Computed values

gallium(III) nitride, N-Sc pair (N_i–Sc_Ga), charge +1, Cs symmetry, local vibrational mode: the highest of 2, mainly a stretch of N-N | PBEsol at r2SCAN's lattice | harmonic wavenumber 1513 cm-1
RuTi (space group Pm-3m), Ca migration by the vacancy mechanism, on Ti's site, paired with a vacancy of Ti | optB86b-vdW on r2SCAN geometries (remark: not checked against measurements; an upper bound; activation energies built on it missed their lab check) | migration barrier (in all three dimensions) 2.51 eV | top of the highest hop in which the guest moves (above the lowest guest-vacancy pair) 1.43 eV
a-SiO2 (4.1 OH/nm²), etch step (*O)3SiF + HF(g) + MeOH(g) → (*O)2SiF2 + *OH + CH3OH(g) (HF breaking the Si-O back bond, with MeOH as the proton's relay), attack on the 1.63 Å bond of the Si with pre-reaction bonds to F (1.58 Å) and O (1.60, 1.61, 1.63 Å), in a cell of 1.45 nm² | HSE06-D3(BJ)//r2SCAN+rVV10 (remark: not checked against measurements; one patch of a glass that a learned potential made; one site of one small amorphous model; the reference surface relaxed to a lower form; the surface is metastable, as it has a lower form) | co-adsorption energy of both molecules before reaction (negative if bound) -1.26 eV | reaction energy (from the separated reactants to the separated products) -1.30 eV | reaction energy (from the separated reactants to the adsorbed products, before desorption) -2.02 eV | desorption energy of the gaseous product 0.73 eV
wurtzite AlN alloyed with Li and P at 8.33% and 8.33% of the cation sites, respectively, fully relaxed, one Al40Li4P4N48 SQS, uniform switching through the layered hexagonal (P6_3/mmc) structure | r2SCAN+rVV10 | mean travel of the anions relative to the cations 1.147 Å | effective charge of an anion over its travel -3.02 e
hydroxylated cubic bixbyite In2O3(111) with 3.4 bridging OH groups per nm², reaction O-SnMe(NMe2)2* + H2O → O-SnMe(NMe2)(OH)* + HNMe2 (co-reactant's ligand exchange; following O-H* + SnMe(NMe2)3 → O-SnMe(NMe2)2* + HNMe2; the grafted Sn is bonded to one O of the surface), A = 1.78 nm² per surface cell | transition-state theory on HSE06-D3(BJ)//r2SCAN+rVV10 (remark: r2SCAN+rVV10 missed its lab check on barriers; the barrier may be largely the molecule's release from another site) | log10 of the rate constant of crossing the barrier in s⁻¹ (from the adsorbed state, 400 °C) 6.8
pristine TiC(100), ordered monolayer of the thiol C18H38S (R-SH → RS* + ½ H2, R = octadecyl), 4.29 × 10¹⁴ molecules/cm², 2 per cell | optB88-vdW on rev-vdW-DF2 geometries (remark: not checked against measurements; noisy by about 0.05 eV) | work function of the uncoated surface 4.69 eV
H2O(ads) → OH(ads) + H(ads) on Ru(0001) with 1.3 nm⁻² of preadsorbed hexafluoroacetylacetonate, 1.59 nm² cell, hfac: hexafluoroacetylacetonate | r2SCAN+rVV10//rev-vdW-DF2 (remark: the same calculation in rev-vdW-DF2 missed its lab check on clean surfaces' barriers; the barrier may be too high, as the path starts above the reactants' lowest state; any barrier to entering the layer is left out) | energy of the transition state relative to the gas-phase reactant 0.10 eV
CH3CH2I* decomposition to CH2CH2I* + H* over Ir(111) in the presence of coadsorbed ethylcyclopentadienyl (EtCp) at 1.9 nm⁻², in-plane cell area 1.61 nm² | optB88-vdW//rev-vdW-DF2 (remark: not checked against measurements) | reaction energy (each species adsorbed separately) 0.10 eV